DFT results

## TmMn₄Al₈ [I4/mmm]
r2SCAN meta-GGA results
remark: With all its spins parallel, the crystal lies 28 meV per spin above this order in r2SCAN, which is far less than in the model. So its spins don't follow the model, and none of these values can be relied on
Néel temperature TN with the 4f magnetic moments neglected: 749 K
slowest spin-wave velocity vsw: 55 km s⁻¹